- VNb3C2N2 (Pmm2): PET-OMat-S (machine-learned potential) volume 10.8 Å^3/atom
- wurtz-stannite CdAg2SiS4, -0.8% biaxial strain in the (010) plane: PET-OMAD-S+D3(BJ) (machine-learned potential) lowest optical phonon frequency at Γ (imaginary shown as negative) 29.76 cm^-1
- zirconium gallium antimonide Zr2GaSb3 (P-4m2), +2.4% shear strain between [100] and [001]: SevenNet-0 (machine-learned potential) (remark: without LO-TO splitting) maximum zone-center phonon frequency (no LO-TO splitting) 171 cm^-1
- cesium potassium silver antimonide CsK3Ag2Sb2 (Pm): hybrid DFT (HSE06) E_f -0.45 eV atom⁻¹